Calculated properties

wurtzite ZnTe [P63mc] by LDA => polycrystalline shear modulus in the Voigt-Reuss-Hill approximation 25.78 GPa, E_VRH 66.89 GPa, elastic constant C11 91.89 GPa, elastic constant C12 40.60 GPa, elastic constant C13 30.23 GPa; vs measured: ZnTe (F-43m): shear modulus = 23.5 GPa, Young's modulus = 61.1 GPa
antifluorite dimagnesium germanide [No. 225] by WC (remark: doubtful: the gap is so narrow that the bands may be crossed or inverted) => theoretical Eg^dir 1.019 eV; vs measured: smallest direct gap = 1.64 eV
Zn5Cd3S5Se3 [No. 8], under uniaxial strain of +0.8% in the [010] direction by GGA-PBE => cell parameter a 27.42 Å, length of lattice vector b 4.054 Å, lattice parameter c 7.020 Å, calculated density 4.663 g cm⁻³, mean nearest-neighbor separation 2.430 Å, smallest first-neighbour distance of cadmium 2.543 Å
LiMg2 [P-3m1] by MEAM (force field) => V/N 22.3 Å³/atom
rock-salt rubidium bromide [No. 225], 4 GPa by LDA => harmonic mean of the directional hole effective masses 1.002 mₑ
platinum monobismuthide [No. 194], lattice parameters set to MnBi values by GGA-PBEsol => lowest zone-center optical phonon frequency (negative if imaginary) 82.06 cm-1
moschelite (mercury(I) iodide) [No. 139] by vdW-DF-cx => me* 0.19 mₑ
ScGaLu2S6 [No. 187] by MACE-MPA-0 (machine-learned potential) (remark: without LO-TO splitting) => highest-frequency Γ mode without LO–TO splitting 366 cm-1
Cd3ICl5, sheet by RPBE => theoretical Eg^dir 3.587 eV
beta-HGaO2 [No. 31] by GGA-PBEsol (remark: doubtful; without LO-TO splitting) => highest-frequency Γ mode without LO–TO splitting 2073 cm-1
Zn3CdMgTe5 [No. 160] by MACE-MPA-0+D3(BJ) (machine-learned potential) => lowest zone-center optical phonon frequency (negative if imaginary) 22.02 cm-1
TiZrSr2O6 [No. 38] by LDA+U => theoretical E_gap 2.91 eV